First-principles data

crystal & symmetry & system & theory & result \\
\hline
mercuric sulfide & P6$_3$mc & (0001) biaxial strain, ε = +1.5% & DFT (PBEsol) & elastic strain energy 3.330 meV atom⁻¹; average in-plane normal stress (+ tensile, − compressive) 1.435 GPa \\
ordered SnS$_{0.5}$Se$_{1.5}$ & P$\bar{3}$m1 & -2% [1$\bar{1}$00] uniaxial strain & MACE-MPA-0+D3(BJ) (machine-learned potential) & elastic strain energy 2.667 meV atom⁻¹; uniaxial stress (+ tensile, − compressive) -1.720 GPa \\
Ga$_2$In$_2$P$_3$Sb & Amm2 & under +1.5% shear between [001] and [010] & DFT-LDA & elastic strain energy 0.761 meV atom⁻¹; shear stress 0.673 GPa \\
2H delafossite silver aluminum oxide & - & +4.5% biaxial strain in (0001), no Poisson relaxation & DFT (PBEsol) & elastic strain energy 46.65 meV atom⁻¹; average in-plane normal stress (+ tensile, − compressive) 13.99 GPa \\